When ErCuO2 (space group P63/mmc) is calculated with HSE06 (remark: 4f levels left out), the theoretical minimum direct band gap is 4.07 eV and the theoretical band gap with SOC is 3.95 eV.